DFT results

compound	case	method	remark	result
hafnon (HfSiO$_4$)	carbon on the hafnium site (CHf)	DD-RSH-CAM	-	C–O nearest-neighbour bond length for charge 0 1.26 Å; displacement of C from the lattice site in charge state 0 1.47 Å; C–O nearest-neighbour bond length for charge -1 1.35 Å; displacement of C from the lattice site in charge state -1 1.18 Å; C–O nearest-neighbour bond length for charge -2 1.37 Å; displacement of C from the lattice site in charge state -2 0.94 Å
YAG (Y$_3$Al$_5$O$_{12}$)	carbon on the oxygen site (CO)	DD-RSH-CAM	this charge state isn't settled	C–O nearest-neighbour bond length for charge +6 1.23 Å; displacement of C from the lattice site in charge state +6 2.64 Å